| compound | symmetry | system | functional | remark | uniaxial stress, positive in tension [GPa] |
|---|---|---|---|---|---|
| tetragonal AlGa6La | P4/mmm | uniaxial strain ∥ [110]: +1% | PBEsol | - | -0.318 |
| hexagonal Rh3CaGe2 | P6/mmm | uniaxial strain ∥ [0001]: -3% | r2SCAN | - | -7.225 |
| In3Ga2As3Sb2 | I-4m2 | -2.4% uniaxial strain along [100], other dimensions held | TM | - | -2.400 |
| rhombohedral LaFeO3 | R-3c | +2% uniaxial strain along [11-20], other dimensions held | PBEsol | doubtful | 4.771 |
| cubic CoRhMnGe | F-43m | uniaxial strain ∥ [111]: -1% | r2SCAN | - | -2.966 |
| POI3 | Pmn21 | +1.5% uniaxial strain along [001], other dimensions held | PBEsol+D3 | doubtful: it relaxed to a cell whose proportions differ from the given one's by over 8% | 0.177 |
| Rh3Zn2Sb | P-3m1 | -1.6% uniaxial strain along [11-20] | PBEsol | doubtful: the k-mesh, or the interpolation on it, may be too coarse | 0.573 |
| Co6PtPd | P4/mmm | +3.6% uniaxial strain along [110] | EAM (force field) | - | 4.620 |